Simulation summary

Compound, Symmetry, Functional, Result
tetragonal Al₂GaZnSr, I4mm, r2SCAN, bare Drude plasma energy 4.82 eV; lowest bare plasma energy over all polarisations 2.54 eV; position of the lowest plasmon resonance 12.89 eV; solar absorptance of an opaque sample 43 %; visible transmittance T_vis at a film thickness of 10 nm 14 %; hyperbolic spectral bandwidth Δ(ħω) 0.28 eV
monoclinic La₆CP₂S₃, C2/m, r2SCAN+rVV10, bare Drude plasma energy 3.54 eV; lowest bare plasma energy over all polarisations 3.37 eV; position of the lowest plasmon resonance 11.64 eV; solar absorptance of an opaque sample 67 %; visible transmittance T_vis at a film thickness of 10 nm 66 %; hyperbolic spectral bandwidth Δ(ħω) 0.00 eV
tetragonal Al₂PtFe, P4/mmm, r2SCAN, bare Drude plasma energy 5.84 eV; lowest bare plasma energy over all polarisations 5.50 eV; position of the lowest plasmon resonance 19.70 eV; solar absorptance of an opaque sample 45 %; visible transmittance T_vis at a film thickness of 10 nm 26 %; hyperbolic spectral bandwidth Δ(ħω) 0.00 eV
tetragonal SnIn₃Au₄Sr₂, P4̄m2, r2SCAN, bare Drude plasma energy 4.74 eV; lowest bare plasma energy over all polarisations 2.74 eV; position of the lowest plasmon resonance 10.70 eV; localized surface plasmon resonance quality factor −ε1/ε2 at 633 nm 1.0; solar absorptance of an opaque sample 30 %; visible transmittance T_vis at a film thickness of 10 nm 33 %
tetragonal Au₃CuY₂Ge₄, P4̄m2, r2SCAN, bare Drude plasma energy 3.69 eV; lowest bare plasma energy over all polarisations 2.16 eV; position of the lowest plasmon resonance 14.84 eV; solar absorptance of an opaque sample 42 %; visible transmittance T_vis at a film thickness of 10 nm 21 %; hyperbolic spectral bandwidth Δ(ħω) 0.00 eV
Sc2Ir3Al, Cmmm, r2SCAN, bare Drude plasma energy 2.16 eV; lowest bare plasma energy over all polarisations 1.64 eV; position of the lowest plasmon resonance 15.88 eV; localized surface plasmon resonance quality factor −ε1/ε2 at 633 nm 0.14; solar absorptance of an opaque sample 43 %; visible transmittance T_vis at a film thickness of 10 nm 29 %
monoclinic RhNb₈Ti₂, C2/m, r2SCAN, bare Drude plasma energy 4.07 eV; lowest bare plasma energy over all polarisations 3.86 eV; position of the lowest plasmon resonance 10.61 eV; localized surface plasmon resonance quality factor −ε1/ε2 at 633 nm 0.46; solar absorptance of an opaque sample 31 %; visible transmittance T_vis at a film thickness of 10 nm 20 %
TaNb5W4, P4/mmm, r2SCAN, bare Drude plasma energy 7.25 eV; lowest bare plasma energy over all polarisations 6.31 eV; position of the lowest plasmon resonance 14.39 eV; localized surface plasmon resonance quality factor −ε1/ε2 at 633 nm 0.13; solar absorptance of an opaque sample 33 %; visible transmittance T_vis at a film thickness of 10 nm 21 %
tetragonal AlMg₃Sr₄, P4/mmm, r2SCAN, bare Drude plasma energy 3.96 eV; lowest bare plasma energy over all polarisations 3.59 eV; position of the lowest plasmon resonance 9.54 eV; localized surface plasmon resonance quality factor −ε1/ε2 at 633 nm 0.38; solar absorptance of an opaque sample 35 %; visible transmittance T_vis at a film thickness of 10 nm 37 %
orthorhombic Pt₃La₂, Fdd2, r2SCAN, bare Drude plasma energy 2.23 eV; lowest bare plasma energy over all polarisations 2.10 eV; position of the lowest plasmon resonance 11.77 eV; solar absorptance of an opaque sample 44 %; visible transmittance T_vis at a film thickness of 10 nm 23 %; hyperbolic spectral bandwidth Δ(ħω) 0.00 eV
cubic AlAuV₆, Pm3̄, r2SCAN, bare Drude plasma energy 2.10 eV; position of the lowest plasmon resonance 17.18 eV; localized surface plasmon resonance quality factor −ε1/ε2 at 633 nm 0.01; solar absorptance of an opaque sample 38 %; visible transmittance T_vis at a film thickness of 10 nm 16 %; average interband contribution to Im(ε) in the 800–2500 nm range 51
orthorhombic Al₃La₂Ge₄, Cmce, r2SCAN, bare Drude plasma energy 3.28 eV; lowest bare plasma energy over all polarisations 1.91 eV; position of the lowest plasmon resonance 14.72 eV; solar absorptance of an opaque sample 38 %; visible transmittance T_vis at a film thickness of 10 nm 14 %; hyperbolic spectral bandwidth Δ(ħω) 0.00 eV
ScMgIr, P-62m, r2SCAN, bare Drude plasma energy 3.43 eV; lowest bare plasma energy over all polarisations 3.36 eV; position of the lowest plasmon resonance 10.26 eV; localized surface plasmon resonance quality factor −ε1/ε2 at 633 nm 0.12; solar absorptance of an opaque sample 40 %; visible transmittance T_vis at a film thickness of 10 nm 22 %
orthorhombic SnAu₄Cu, Pmmm, r2SCAN, bare Drude plasma energy 7.12 eV; lowest bare plasma energy over all polarisations 6.60 eV; position of the lowest plasmon resonance 10.82 eV; localized surface plasmon resonance quality factor −ε1/ε2 at 633 nm 1.1; solar absorptance of an opaque sample 23 %; visible transmittance T_vis at a film thickness of 10 nm 26 %
hexagonal Ag₆La₂Sr, P6/mmm, r2SCAN, bare Drude plasma energy 4.22 eV; lowest bare plasma energy over all polarisations 3.59 eV; position of the lowest plasmon resonance 9.75 eV; localized surface plasmon resonance quality factor −ε1/ε2 at 633 nm 0.80; solar absorptance of an opaque sample 34 %; visible transmittance T_vis at a film thickness of 10 nm 41 %
tetragonal InRuY₂, P4/mmm, r2SCAN, bare Drude plasma energy 4.39 eV; lowest bare plasma energy over all polarisations 3.98 eV; position of the lowest plasmon resonance 12.26 eV; solar absorptance of an opaque sample 45 %; visible transmittance T_vis at a film thickness of 10 nm 26 %; hyperbolic spectral bandwidth Δ(ħω) 0.00 eV
orthorhombic Al₂ZnSr₂, Immm, r2SCAN, bare Drude plasma energy 3.85 eV; lowest bare plasma energy over all polarisations 2.10 eV; position of the lowest plasmon resonance 10.57 eV; localized surface plasmon resonance quality factor −ε1/ε2 at 633 nm 0.25; solar absorptance of an opaque sample 40 %; visible transmittance T_vis at a film thickness of 10 nm 28 %
cubic PdCo₅S₈, F4̄3m, r2SCAN, bare Drude plasma energy 1.42 eV; position of the lowest plasmon resonance 22.13 eV; solar absorptance of an opaque sample 54 %; visible transmittance T_vis at a film thickness of 10 nm 31 %; average interband contribution to Im(ε) in the 800–2500 nm range 25
Y8P3Se4S, R-3m, r2SCAN, bare Drude plasma energy 3.92 eV; lowest bare plasma energy over all polarisations 3.29 eV; position of the lowest plasmon resonance 2.05 eV; transparency bandwidth above the plasmon resonance 0.00 eV; localized surface plasmon resonance quality factor −ε1/ε2 at 633 nm 0.30; solar absorptance of an opaque sample 50 %
tetragonal Au₄Sr₂GeSb₃, P4̄m2, r2SCAN+rVV10, bare Drude plasma energy 3.41 eV; lowest bare plasma energy over all polarisations 3.16 eV; position of the lowest plasmon resonance 12.17 eV; solar absorptance of an opaque sample 46 %; visible transmittance T_vis at a film thickness of 10 nm 27 %; hyperbolic spectral bandwidth Δ(ħω) 0.00 eV
orthorhombic AlCo₂Nd₂, Immm, r2SCAN, bare Drude plasma energy 3.36 eV; lowest bare plasma energy over all polarisations 2.67 eV; position of the lowest plasmon resonance 13.27 eV; localized surface plasmon resonance quality factor −ε1/ε2 at 633 nm 0.18; solar absorptance of an opaque sample 41 %; visible transmittance T_vis at a film thickness of 10 nm 23 %
tetragonal PtPd₂SrAs, P4/nmm, r2SCAN, bare Drude plasma energy 3.49 eV; lowest bare plasma energy over all polarisations 3.06 eV; position of the lowest plasmon resonance 12.22 eV; localized surface plasmon resonance quality factor −ε1/ε2 at 633 nm 0.06; solar absorptance of an opaque sample 47 %; visible transmittance T_vis at a film thickness of 10 nm 32 %
trigonal Sc₃NS₂, P3̄m1, r2SCAN, bare Drude plasma energy 4.64 eV; lowest bare plasma energy over all polarisations 4.48 eV; position of the lowest plasmon resonance 11.98 eV; localized surface plasmon resonance quality factor −ε1/ε2 at 633 nm 0.81; solar absorptance of an opaque sample 43 %; visible transmittance T_vis at a film thickness of 10 nm 77 %
orthorhombic Ag₅IrMg₆, Immm, r2SCAN, bare Drude plasma energy 5.92 eV; lowest bare plasma energy over all polarisations 5.41 eV; position of the lowest plasmon resonance 8.99 eV; localized surface plasmon resonance quality factor −ε1/ε2 at 633 nm 0.99; solar absorptance of an opaque sample 22 %; visible transmittance T_vis at a film thickness of 10 nm 27 %